Computed values

HSE06 gives Sc4NCl6 (space group Pbam, No. 55) (at the r2SCAN equilibrium geometry, lattice constants ordered c < a < b) a mean Fermi velocity vF of 3.94 ×10⁵ m/s.